Relaxed structures from a DFT study of cyclo[CCH2CH2CHCHCH2CHCH] adsorbed on Rh(100)

They can include metastable forms and reference structures, such as a clean host or a free molecule. Learned potentials proposed many of the starting structures, and made any amorphous part.

A slab (C8H10Rh80), relaxed in rev-vdW-DF2 with the first 48 atoms held:
98
Lattice="10.7803 0 0 0 10.7803 0 0 0 25" pbc="T T F"
Rh 0 0 6
Rh 2.695 0 6
Rh 5.39 0 6
Rh 8.085 0 6
Rh 0 2.695 6
Rh 2.695 2.695 6
Rh 5.39 2.695 6
Rh 8.085 2.695 6
Rh 0 5.39 6
Rh 2.695 5.39 6
Rh 5.39 5.39 6
Rh 8.085 5.39 6
Rh 0 8.085 6
Rh 2.695 8.085 6
Rh 5.39 8.085 6
Rh 8.085 8.085 6
Rh 1.347 1.347 7.906
Rh 4.043 1.347 7.906
Rh 6.738 1.347 7.906
Rh 9.433 1.347 7.906
Rh 1.347 4.043 7.906
Rh 4.043 4.043 7.906
Rh 6.738 4.043 7.906
Rh 9.433 4.043 7.906
Rh 1.347 6.738 7.906
Rh 4.043 6.738 7.906
Rh 6.738 6.738 7.906
Rh 9.433 6.738 7.906
Rh 1.347 9.433 7.906
Rh 4.043 9.433 7.906
Rh 6.738 9.433 7.906
Rh 9.433 9.433 7.906
Rh 0 0 9.811
Rh 2.695 0 9.811
Rh 5.39 0 9.811
Rh 8.085 0 9.811
Rh 0 2.695 9.811
Rh 2.695 2.695 9.811
Rh 5.39 2.695 9.811
Rh 8.085 2.695 9.811
Rh 0 5.39 9.811
Rh 2.695 5.39 9.811
Rh 5.39 5.39 9.811
Rh 8.085 5.39 9.811
Rh 0 8.085 9.811
Rh 2.695 8.085 9.811
Rh 5.39 8.085 9.811
Rh 8.085 8.085 9.811
Rh 1.341 1.336 11.726
Rh 4.043 1.346 11.718
Rh 6.734 1.347 11.714
Rh 9.43 1.35 11.719
Rh 1.348 4.04 11.732
Rh 4.028 4.049 11.728
Rh 6.732 4.043 11.72
Rh 9.444 4.059 11.736
Rh 4.033 6.742 11.73
Rh 6.741 6.74 11.734
Rh 9.438 6.746 11.748
Rh 1.339 9.417 11.75
Rh 4.055 9.439 11.714
Rh 6.752 9.419 11.736
Rh 9.443 9.425 11.743
Rh 1.325 6.743 11.761
Rh 0.007 0.039 13.546
Rh 2.715 0 13.544
Rh 8.068 0.021 13.537
Rh 2.7 2.666 13.543
Rh 5.388 2.691 13.549
Rh 8.08 2.691 13.544
Rh 10.776 2.693 13.54
Rh 5.393 5.387 13.543
Rh 8.061 5.365 13.536
Rh 5.376 8.089 13.55
Rh 5.388 10.779 13.548
Rh 2.749 5.346 13.604
Rh 2.7 8.062 13.613
Rh 8.054 8.078 13.59
Rh 10.71 5.363 13.663
Rh 0.022 8.17 13.916
C 1.545 7.472 15.143
C 1.278 6.028 15.248
H 2.151 5.346 15.53
H 8.425 8.055 15.53
C 9.541 7.872 15.634
H 9.648 10.007 15.687
C 0.005 5.575 15.76
C 10.267 9.101 15.795
H 10.763 4.578 16.217
C 9.792 6.554 16.366
H 1.147 10.281 16.379
H 8.825 6.029 16.451
C 1.753 8.195 16.476
H 2.77 8.62 16.52
C 0.71 9.307 16.656
H 1.689 7.455 17.293
H 10.111 6.773 17.407
H 0.407 9.391 17.718

A slab (C8H10Rh80), relaxed in rev-vdW-DF2 with the first 48 atoms held:
98
Lattice="10.7803 0 0 0 10.7803 0 0 0 25" pbc="T T F"
Rh 0 0 6
Rh 2.695 0 6
Rh 5.39 0 6
Rh 8.085 0 6
Rh 0 2.695 6
Rh 2.695 2.695 6
Rh 5.39 2.695 6
Rh 8.085 2.695 6
Rh 0 5.39 6
Rh 2.695 5.39 6
Rh 5.39 5.39 6
Rh 8.085 5.39 6
Rh 0 8.085 6
Rh 2.695 8.085 6
Rh 5.39 8.085 6
Rh 8.085 8.085 6
Rh 1.347 1.347 7.906
Rh 4.043 1.347 7.906
Rh 6.738 1.347 7.906
Rh 9.433 1.347 7.906
Rh 1.347 4.043 7.906
Rh 4.043 4.043 7.906
Rh 6.738 4.043 7.906
Rh 9.433 4.043 7.906
Rh 1.347 6.738 7.906
Rh 4.043 6.738 7.906
Rh 6.738 6.738 7.906
Rh 9.433 6.738 7.906
Rh 1.347 9.433 7.906
Rh 4.043 9.433 7.906
Rh 6.738 9.433 7.906
Rh 9.433 9.433 7.906
Rh 0 0 9.811
Rh 2.695 0 9.811
Rh 5.39 0 9.811
Rh 8.085 0 9.811
Rh 0 2.695 9.811
Rh 2.695 2.695 9.811
Rh 5.39 2.695 9.811
Rh 8.085 2.695 9.811
Rh 0 5.39 9.811
Rh 2.695 5.39 9.811
Rh 5.39 5.39 9.811
Rh 8.085 5.39 9.811
Rh 0 8.085 9.811
Rh 2.695 8.085 9.811
Rh 5.39 8.085 9.811
Rh 8.085 8.085 9.811
Rh 6.741 1.341 11.733
Rh 9.421 1.334 11.735
Rh 1.347 1.35 11.714
Rh 4.043 1.352 11.72
Rh 1.345 4.042 11.718
Rh 6.74 4.05 11.728
Rh 9.438 4.032 11.716
Rh 4.048 4.056 11.728
Rh 1.337 6.743 11.724
Rh 4.039 6.736 11.728
Rh 1.351 9.434 11.72
Rh 4.061 9.417 11.738
Rh 6.747 9.424 11.75
Rh 9.426 9.424 11.745
Rh 6.739 6.758 11.755
Rh 9.417 6.751 11.754
Rh 0.024 0.016 13.538
Rh 2.691 0.004 13.542
Rh 5.364 0.024 13.534
Rh 2.692 2.697 13.549
Rh 5.387 2.694 13.544
Rh 8.088 2.708 13.547
Rh 10.779 2.698 13.548
Rh 0.003 5.372 13.543
Rh 2.669 5.385 13.543
Rh 2.695 8.087 13.541
Rh 8.08 0.036 13.6
Rh 5.344 5.348 13.594
Rh 8.042 5.387 13.597
Rh 0.045 8.079 13.55
Rh 5.361 8.137 13.663
Rh 8.198 8.069 13.936
C 7.491 6.556 15.133
C 6.061 6.846 15.324
H 8.104 10.544 15.499
H 5.398 5.988 15.634
C 7.846 9.431 15.576
C 5.586 8.142 15.753
H 9.969 9.172 15.772
C 9.011 8.638 15.862
H 9.164 5.545 16.035
H 4.591 8.155 16.215
H 5.943 10.19 16.197
C 8.353 6.229 16.345
C 6.502 9.24 16.267
C 8.992 7.524 16.892
H 7.758 5.702 17.111
H 10.019 7.32 17.226
H 6.672 9.071 17.354
H 8.431 7.873 17.778

A slab (C8H10Rh80), relaxed in rev-vdW-DF2 with the first 48 atoms held:
98
Lattice="10.7803 0 0 0 10.7803 0 0 0 25" pbc="T T F"
Rh 0 0 6
Rh 2.695 0 6
Rh 5.39 0 6
Rh 8.085 0 6
Rh 0 2.695 6
Rh 2.695 2.695 6
Rh 5.39 2.695 6
Rh 8.085 2.695 6
Rh 0 5.39 6
Rh 2.695 5.39 6
Rh 5.39 5.39 6
Rh 8.085 5.39 6
Rh 0 8.085 6
Rh 2.695 8.085 6
Rh 5.39 8.085 6
Rh 8.085 8.085 6
Rh 1.347 1.347 7.906
Rh 4.043 1.347 7.906
Rh 6.738 1.347 7.906
Rh 9.433 1.347 7.906
Rh 1.347 4.043 7.906
Rh 4.043 4.043 7.906
Rh 6.738 4.043 7.906
Rh 9.433 4.043 7.906
Rh 1.347 6.738 7.906
Rh 4.043 6.738 7.906
Rh 6.738 6.738 7.906
Rh 9.433 6.738 7.906
Rh 1.347 9.433 7.906
Rh 4.043 9.433 7.906
Rh 6.738 9.433 7.906
Rh 9.433 9.433 7.906
Rh 0 0 9.811
Rh 2.695 0 9.811
Rh 5.39 0 9.811
Rh 8.085 0 9.811
Rh 0 2.695 9.811
Rh 2.695 2.695 9.811
Rh 5.39 2.695 9.811
Rh 8.085 2.695 9.811
Rh 0 5.39 9.811
Rh 2.695 5.39 9.811
Rh 5.39 5.39 9.811
Rh 8.085 5.39 9.811
Rh 0 8.085 9.811
Rh 2.695 8.085 9.811
Rh 5.39 8.085 9.811
Rh 8.085 8.085 9.811
Rh 1.345 1.344 11.727
Rh 6.742 1.348 11.72
Rh 4.027 1.365 11.738
Rh 9.446 1.353 11.728
Rh 6.732 4.045 11.733
Rh 9.44 4.045 11.728
Rh 4.033 4.051 11.75
Rh 4.034 6.731 11.745
Rh 6.724 6.726 11.735
Rh 9.423 6.743 11.716
Rh 1.353 9.422 11.724
Rh 4.044 9.436 11.72
Rh 6.74 9.432 11.715
Rh 9.433 9.43 11.719
Rh 1.367 4.044 11.755
Rh 1.361 6.721 11.754
Rh 5.413 2.668 13.534
Rh 8.084 2.692 13.543
Rh 8.099 5.393 13.547
Rh 5.406 8.108 13.539
Rh 8.088 8.084 13.548
Rh 10.763 8.088 13.544
Rh 2.696 10.779 13.541
Rh 5.394 10.776 13.542
Rh 8.087 10.777 13.549
Rh 10.775 10.754 13.543
Rh 10.738 2.648 13.593
Rh 10.778 5.346 13.597
Rh 5.428 5.385 13.6
Rh 2.69 8.129 13.55
Rh 2.745 2.665 13.662
Rh 2.682 5.5 13.937
C 1.167 4.796 15.134
C 1.456 3.367 15.328
H 5.163 5.397 15.497
H 0.596 2.707 15.64
C 4.048 5.14 15.573
C 2.752 2.887 15.751
H 3.789 7.262 15.778
C 3.257 6.304 15.867
H 0.179 6.488 16.026
H 2.762 1.891 16.212
H 4.805 3.231 16.18
C 3.857 3.795 16.261
C 0.845 5.664 16.343
C 2.146 6.276 16.9
H 0.299 5.078 17.104
H 3.699 3.961 17.349
H 1.956 7.298 17.257
H 2.492 5.691 17.772

A slab (C8H10Rh80), relaxed in rev-vdW-DF2 with the first 48 atoms held:
98
Lattice="10.7803 0 0 0 10.7803 0 0 0 25" pbc="T T F"
Rh 0 0 6
Rh 2.695 0 6
Rh 5.39 0 6
Rh 8.085 0 6
Rh 0 2.695 6
Rh 2.695 2.695 6
Rh 5.39 2.695 6
Rh 8.085 2.695 6
Rh 0 5.39 6
Rh 2.695 5.39 6
Rh 5.39 5.39 6
Rh 8.085 5.39 6
Rh 0 8.085 6
Rh 2.695 8.085 6
Rh 5.39 8.085 6
Rh 8.085 8.085 6
Rh 1.347 1.347 7.906
Rh 4.043 1.347 7.906
Rh 6.738 1.347 7.906
Rh 9.433 1.347 7.906
Rh 1.347 4.043 7.906
Rh 4.043 4.043 7.906
Rh 6.738 4.043 7.906
Rh 9.433 4.043 7.906
Rh 1.347 6.738 7.906
Rh 4.043 6.738 7.906
Rh 6.738 6.738 7.906
Rh 9.433 6.738 7.906
Rh 1.347 9.433 7.906
Rh 4.043 9.433 7.906
Rh 6.738 9.433 7.906
Rh 9.433 9.433 7.906
Rh 0 0 9.811
Rh 2.695 0 9.811
Rh 5.39 0 9.811
Rh 8.085 0 9.811
Rh 0 2.695 9.811
Rh 2.695 2.695 9.811
Rh 5.39 2.695 9.811
Rh 8.085 2.695 9.811
Rh 0 5.39 9.811
Rh 2.695 5.39 9.811
Rh 5.39 5.39 9.811
Rh 8.085 5.39 9.811
Rh 0 8.085 9.811
Rh 2.695 8.085 9.811
Rh 5.39 8.085 9.811
Rh 8.085 8.085 9.811
Rh 1.333 1.344 11.72
Rh 4.037 1.34 11.721
Rh 6.733 1.361 11.75
Rh 9.416 1.363 11.748
Rh 1.343 4.048 11.73
Rh 6.737 4.049 11.745
Rh 9.432 4.039 11.739
Rh 4.036 4.05 11.735
Rh 1.357 6.73 11.738
Rh 4.06 6.719 11.749
Rh 6.728 6.734 11.743
Rh 9.428 6.737 11.729
Rh 1.341 9.427 11.72
Rh 4.039 9.419 11.723
Rh 6.732 9.436 11.727
Rh 9.431 9.44 11.725
Rh 2.659 2.666 13.527
Rh 0.008 5.391 13.548
Rh 8.092 8.127 13.539
Rh 2.689 10.768 13.545
Rh 5.377 10.764 13.546
Rh 8.077 0.002 13.553
Rh 10.775 0.001 13.552
Rh -0.001 2.692 13.553
Rh 5.32 2.705 13.573
Rh 2.697 5.401 13.568
Rh 8.137 5.469 13.631
Rh 0.001 8.088 13.552
Rh 2.696 8.091 13.552
Rh 5.383 8.096 13.558
Rh 8.038 2.692 13.663
Rh 5.4 5.333 13.829
C 6.921 5.454 15.221
C 4.915 3.193 15.607
C 7.827 4.369 15.553
H 3.504 4.785 15.631
C 7.507 2.958 15.691
C 4.607 4.644 15.706
H 4.015 2.572 15.784
H 6.082 7.326 15.917
H 8.725 4.689 16.108
H 6.044 1.476 16.211
H 8.311 2.393 16.189
C 6.144 2.573 16.256
C 6.41 6.345 16.313
C 5.189 5.534 16.826
H 7.163 6.525 17.103
H 4.407 6.221 17.182
H 6.16 2.83 17.341
H 5.49 4.906 17.682
